Calculated properties

rev-vdW-DF2 gives a 5-atom Re nanocluster on β-Si3N4(10-10) whose surface holds 4.5 NH2 and 4.5 NH per nm² (lowest-energy structure found, unreacted with the surface) (remark: the same calculation in r2SCAN+rVV10 missed its lab check; may include a change of the surface itself; rests on an intact structure that is metastable against reacting with the surface; a cluster changed between flat and heaped in this method) an energy gain per atom on clustering of isolated adatoms (positive if clustering is favourable) of 4.15 eV, an energy cost of splitting off one atom as an isolated adatom of 5.11 eV, a formation energy per atom relative to the bulk metal of 3.35 eV, a mean adsorption energy per atom relative to free atoms (positive = exothermic) of 4.73 eV and an energy to split into supported clusters of 3 and 2 atoms of 6.10 eV.